First-principles data

Sb2TeSe2 (P-3m1, No. 164) by r2SCAN+rVV10 -> G-modulus 17 GPa, Young's modulus 43 GPa
Re4TaTi3 (Im-3m, No. 229) by r2SCAN meta-GGA -> G-modulus 106 GPa, Young's modulus 279 GPa
CoNb4Ge (P4/mcc, No. 124) by r2SCAN meta-GGA -> G-modulus 107 GPa, Young's modulus 270 GPa
SrHgO2 (R-3m) by r2SCAN+rVV10 -> G-modulus 11 GPa, Young's modulus 32 GPa
Mo2VCa2RbCs2O12 (C2/c, No. 15) by r2SCAN meta-GGA -> G-modulus 24 GPa, Young's modulus 61 GPa
SnSiSe4 (I-4) by r2SCAN meta-GGA -> G-modulus 12 GPa, Young's modulus 29 GPa
Pt5Te6 (R-3m, No. 166) by r2SCAN+D4 -> G-modulus 31 GPa, Young's modulus 80 GPa
Bi3PbLi3Te7 (R3, No. 146) by r2SCAN meta-GGA -> G-modulus 17 GPa, Young's modulus 42 GPa
Nb2Ta2C3S2 (P-3m1, No. 164) by r2SCAN+D4 -> G-modulus 67 GPa, Young's modulus 167 GPa
Cs3RbPb2Ge2 (I-42d) by r2SCAN+rVV10 -> G-modulus 8 GPa, Young's modulus 20 GPa
SrCaAlVO6 (F-43m) by r2SCAN meta-GGA -> G-modulus 123 GPa, Young's modulus 304 GPa
MnGe2O6 (Pnnm, No. 58) by r2SCAN meta-GGA -> G-modulus 142 GPa, Young's modulus 359 GPa